When MoCuNi2 [Pmm2] is calculated with GGA-PBEsol, the volume is 11.9 Å³/atom.